- SbAsTe3 in C2/m: rVV10 calculated band-gap energy 0.00 eV
- Nb5Mn3 in P4/mmm: LDA calculated band-gap energy 0.00 eV
- Na2MgZrSeS3 in C2/m, C2/m configuration, 44% heteroatomic pairs: PBEsol calculated band-gap energy 0.77 eV
- BaAuCdGe2 in I-4m2: HSE06 calculated band-gap energy 0.00 eV
- Cs3InF6 in Fm-3m: HSE06 calculated band-gap energy 7.12 eV
- Na2O in P-3m1: CAM-B3LYP calculated band-gap energy 4.61 eV
- C14H16Cl2N2O6 in P-1, (100)-plane biaxial strain: -1.2%: DD-r2SCANH calculated band-gap energy 4.09 eV
- CrPt9Ag2 in P4/mmm: PBEsol+SOC calculated band-gap energy 0.00 eV